DFT results

C8H6BrN3O2 [#2] (+2.4% (001) biaxial strain) was studied in r2SCAN+D3(BJ) (remark: doubtful), where its mean electron mass equals 5.78 m_e. Within rVV10, C6H6BIO2 [P-1] (at 1.5 GPa) is found to have a mean electron mass of 1.68 m_e. the sodium rhenium fluoride Na2ReF6 [#164] was studied in DFT-PBEsol, where its mean electron mass equals 3.02 m_e. Al6MoO12 [R-3] was studied in DFT-HSE06 (remark: doubtful), where its mean electron mass equals 6.12 m_e.